| crystal | space group | case | functional | remark | result |
|---|---|---|---|---|---|
| Ca2FeO3Cl | P4/nmm | sheet, 1 layer | PBE+D3(BJ) | - | D(E) averaged from about 0.2 eV below to about 0.2 eV above EF 0.375 states/eV per atom; spin polarization around the Fermi energy -71.92 %; maximum spin magnetic moment on a single atom 3.421 μ_B |
| NbVC | P3m1, No. 156 | (11-20) surface, slab thickness = 4.5 Å | DFT-PBEsol | - | D(E) averaged from about 0.2 eV below to about 0.2 eV above EF 0.894 states/eV per atom |
| WIrO4 | Cmmm, No. 65 | - | DFT-PBE | - | D(E) averaged from about 0.2 eV below to about 0.2 eV above EF 0.273 states/eV per atom |
| InSc2BN4 | Cm, No. 8 | (010) surface, slab thickness = 8.6 Å | DFT-PBE | doubtful: the cells may differ in a second way, such as a distortion that only some of them made, so their differences needn't come from the stated change | theoretical VBM–CBM gap 1.4 eV |
| Ga2SbBi | R3m, No. 160 | (11-20) surface, slab thickness = 11.2 Å | DFT-r2SCAN | - | surface energy γ 0.5 J/m² |
| GaB2As3 | Cmc21 | (110) surface, 10.7 Å film | DFT-PBEsol | - | CBM depth below vacuum 4.1 eV |
| ordered InSe0.5S0.5 | Pmn2_1, No. 31 | (100) surface, slab thickness = 6.1 Å | HSE06@PBE | - | ionization potential 5.9 eV |
| K3B2Ta2NbO12 | Amm2, No. 38 | - | DFT-r2SCAN | - | electron effective mass 0.65 m_e |